DFT results

formula & space group & method & bulk modulus [GPa] & expt. \\
\hline
BaCaMgP2 & P3m1, #156 & r2SCAN & 47 & - \\
MnFeGa & P3m1, #156 & r2SCAN & 139 & - \\
NaMg2F5 & Cmcm, #63 & r2SCAN & 70 & - \\
Pd13Te2 & C2/m, #12 & r2SCAN & 165 & - \\
TiVPbC & P-3m1 & PBEsol & 135 & - \\
HfZr2Ni & Cmcm, #63 & r2SCAN & 112 & - \\
Fe13Co3 & P4/mmm & r2SCAN & 192 & - \\
Ca2BiF & P4/nmm, #129 & r2SCAN+rVV10 & 50 & - \\
YPt7Sb2 & I4/mmm, #139 & r2SCAN & 175 & - \\
Y3Ni4B4C3 & I4/mmm & r2SCAN & 179 & - \\
TlY5Te5 & Cm, #8 & r2SCAN & 45 & - \\
ErMn2B6 & Immm, #71 & r2SCAN & 211 & - \\
MnCo4Ga5 & P4/mmm, #123 & r2SCAN & 153 & - \\
GdMoO4Br & P-1, #2 & r2SCAN & 54 & - \\
YMnFeO5 & Pbam, #55 & r2SCAN+U & 183 & - \\
PtSeO4 & P42/m, #84 & r2SCAN & 32 & - \\
Na2BaGeO4 & I-42m, #121 & r2SCAN & 73 & - \\
rutile GeO2 & P42/mnm, #136 & r2SCAN+rVV10 & 259 & bulk modulus = 265 GPa (rutile) \\
LaHfRh & Pnma, #62 & r2SCAN+rVV10 & 84 & - \\
Nd3ScO6 & R-3 & r2SCAN & 142 & - \\
YCoC2 & Amm2, #38 & r2SCAN & 179 & - \\
TmCr4Al8 & I4/mmm & r2SCAN & 99 & - \\
GdZrB4 & P6/mmm, #191 & r2SCAN & 197 & - \\
Ni2FeSbO6 & R3, #146 & r2SCAN+U & 189 & - \\